First-principles data

| crystal | space group | functional | result |
|---|---|---|---|
| monoclinic BaGeV2O8 | C2/m | r2SCAN meta-GGA | elastic constant C11 77.2 GPa; elastic constant C12 44.2 GPa; elastic constant C13 25.9 GPa; elastic constant C22 188 GPa; elastic constant C23 55.9 GPa; elastic constant C33 119 GPa |
| monoclinic CaGd2B10O19 | C2 | r2SCAN meta-GGA | first-neighbor distance r(B–O) 1.34 angstrom; first-neighbor distance r(Gd–O) 2.18 angstrom; first-neighbor distance r(Ca–O) 2.31 angstrom |
| PaMoO5 | C2/c | r2SCAN meta-GGA | E_hull 57 meV atom⁻¹; cohesive energy per atom 6.67 eV per atom; theoretical density 6.98 g/cm³; E_form (SOC) -2.940 eV per atom |
| monoclinic Li2In2GeS6 | Cc | r2SCAN meta-GGA | conduction-band effective mass 0.47 m₀ |